1. MoSi2-type Au2Al [I4/mmm], +1% biaxial strain in the (001) plane, other dimensions held: EAM (force field) E_strained − E_unstrained 2.524 meV per atom, mean biaxial stress (tension positive) 2.284 GPa
2. Ge5SSeTe3 [Cm], -1% biaxial strain in the (001) plane: LDA E_strained − E_unstrained 1.212 meV per atom, mean biaxial stress (tension positive) -0.831 GPa
3. beta-gallium(III) oxide, under biaxial strain of -4.5% in the (001) plane, other dimensions fixed: PET-OMAD-S (machine-learned potential) E_strained − E_unstrained 52.87 meV per atom, mean biaxial stress (tension positive) -18.86 GPa
4. anatase-type ZrO2 [I41/amd], +1.2% biaxial strain in the (110) plane: rigid-ion Morse (force field) E_strained − E_unstrained 2.654 meV per atom, mean biaxial stress (tension positive) 2.477 GPa